Calculated properties

## YSc2InN (space group P4/mmm), +1.5% uniaxial strain along [110]
DFT-r2SCAN results
mean transverse strain: -0.221 %